Simulation summary

Formula  System  Functional  Remark  Result
reaction Rh(CH2CHCHCH2)(Cp)* → Rh(CH2CHCCH2)(Cp)* + H* on Rh(111)  -  rev-vdW-DF2  this method missed its lab check; an adsorbate's ring lies on the surface, and has nearly left its metal  activation barrier from the adsorbed reactant 0.65 eV
reaction MoCp(CO)2(NO)* → Mo(CO)2(NO)* + (Cp)* on Mo(321) precovered with 10.8 O per nm²  supercell area of 1.67 nm²  RPBE//rev-vdW-DF2  the surface itself rearranges; the layer rearranges into a higher form than its reference, and a lower one may exist; only an estimate, as no saddle converged  activation barrier from the adsorbed reactant 2.17 eV; energy of the transition state relative to the gas-phase reactant 2.18 eV
reaction Al(C2H5)3* → Al(C2H5)2* + C2H5* on Al-terminated γ-TiAl(110) precovered with 8.8 CH3 per nm²  supercell area of 1.37 nm²  rev-vdW-DF2  this method missed its lab check on clean surfaces' barriers; the surface itself rearranges; the layer has a lower arrangement that the search missed; the search may have missed a lower arrangement of the layer; may include a further rebuilding of the surface; the layer is metastable  activation barrier from the adsorbed reactant 1.43 eV
loss of one F atom from adsorbed SiH₂F₂ to the Si/Ti-terminated Ti₅Si₃(0001) surface, leaving SiH₂F* and F*  -  r²SCAN+rVV10//rev-vdW-DF2  the same calculation in rev-vdW-DF2 missed its lab check; run without spin, with rev-vdW-DF2's change with spin added; the program warned about an electronic state; the barrier may be too low, as DFT didn't follow the whole path  activation barrier from the adsorbed reactant 0.36 eV; energy of the transition state relative to the gas-phase reactant -2.20 eV
reaction Si2Cl6* → 2 SiCl3* on Si-terminated tetragonal MoSi2(112) precovered with 3.0 (Cp) per nm²  supercell area of 1.65 nm²  optB88-vdW//rev-vdW-DF2  the same calculation in rev-vdW-DF2 missed its lab check on clean surfaces' barriers; the surface itself rearranges; the layer rearranges into a higher form than its reference, and a lower one may exist; the search may have missed a lower arrangement of the layer; DFT didn't follow the whole path; further bonds break past the saddle  activation barrier from the adsorbed reactant 1.90 eV; energy of the transition state relative to the gas-phase reactant 1.04 eV
dissociation of adsorbed Ti(C₆H₆) into adsorbed Ti and adsorbed C₆H₆ on the mixed N/Ti-terminated TiN(100) surface  -  optB88-vdW//rev-vdW-DF2  the same calculation in rev-vdW-DF2 missed its lab check  activation barrier from the adsorbed reactant 1.72 eV
surface reaction HCHO(ads) → HCO(ads) + H(ads) on Ru(0001) precovered with 1.9 ethylcyclopentadienyl groups per nm²  supercell area of 1.59 nm²  r²SCAN+rVV10//rev-vdW-DF2  the same calculation in rev-vdW-DF2 missed its lab check on clean surfaces' barriers  activation barrier from the adsorbed reactant 0.12 eV
reaction Ni(iPr-dad)2* → Ni(CH3CH(CH3)NCHCHNC(CH3)CH3)(iPr-dad)* + H* on Ni/Si-terminated NiSi(111) precovered with 2.6 H per nm²  1.54 nm² cell, iPr-dad: 1,4-diisopropyl-1,4-diazabutadiene  optB88-vdW//rev-vdW-DF2  the same calculation in rev-vdW-DF2 missed its lab check on clean surfaces' barriers  activation barrier from the adsorbed reactant 0.49 eV
reaction Al(N(CH3)2)2(iPr-amd)* → Al(N(CH3)2)2* + iPr-amd* on Al-terminated NiAl(100)  iPr-amd: N,N'-diisopropylacetamidinate  optB88-vdW//rev-vdW-DF2  the same calculation in rev-vdW-DF2 missed its lab check  activation barrier from the adsorbed reactant 0.70 eV; energy of the transition state relative to the gas-phase reactant -2.45 eV
reaction AlH3(N(CH3)3)* → AlH3* + N(CH3)3* on Al-terminated RuAl(100) precovered with 1.9 chd per nm²  1.61 nm² cell, chd: 1,3-cyclohexadiene  RPBE//rev-vdW-DF2  only an estimate, as no saddle converged  activation barrier from the adsorbed reactant 0.45 eV; energy of the transition state relative to the gas-phase reactant -0.71 eV
SiH₂I₂(ads) → SiH₂I(ads) + I(ads) over O-precovered (12.3 per nm²) Ru/Si-terminated RuSi(110) of the CsCl type  supercell area of 0.97 nm²  RPBE//rev-vdW-DF2  the surface itself rearranges; the layer rearranges into a lower form than its reference; it may split as it lands; the layer has a lower arrangement that the search missed; counts from the reactant's rearranged layer; the search may have missed a lower arrangement of the layer; may include a further rebuilding of the surface; the reactant is unbound in this method, so this means little  activation barrier from the adsorbed reactant 2.04 eV
SiH₂I₂* → SiHI₂* + H* on Si-terminated NbSi₂(10-12) with 13.7 Si/nm² preadsorbed  supercell area of 1.53 nm²  r²SCAN+rVV10//rev-vdW-DF2  the same calculation in rev-vdW-DF2 missed its lab check on clean surfaces' barriers; the layer has a lower arrangement that the search missed  activation barrier from the adsorbed reactant 0.55 eV; reverse activation barrier from the separately adsorbed products 1.64 eV; energy of the transition state relative to the gas-phase reactant -0.08 eV
elementary step CHCHCH* + * → C₂H₂* + CH* on Pt(111)  -  optB88-vdW//rev-vdW-DF2  the same calculation in rev-vdW-DF2 missed its lab check  activation barrier from the adsorbed reactant 1.14 eV
Si₂H₆* → SiH₃SiH₂* + H* on Ir(211) with 1.6 hfac ligands per nm² preadsorbed  1.82 nm² cell, hfac: hexafluoroacetylacetonate  r²SCAN+rVV10//rev-vdW-DF2  the same calculation in rev-vdW-DF2 missed its lab check on clean surfaces' barriers; it may split as it lands  activation barrier from the adsorbed reactant 0.04 eV
reaction Cu(cyclo[CCHCHCHCH])* → Cu* + cyclo[CCHCHCHCH]* on Al/Cu-terminated θ-CuAl2(101)  -  r²SCAN+rVV10//rev-vdW-DF2  the same calculation in rev-vdW-DF2 missed its lab check  activation barrier from the adsorbed reactant 0.68 eV
reaction Co(tmeda)Cl* → CoCl* + tmeda* on Co/Si-terminated CoSi2(110)  tmeda: tetramethylethylenediamine  RPBE//rev-vdW-DF2  DFT didn't follow the whole path  activation barrier from the adsorbed reactant 0.87 eV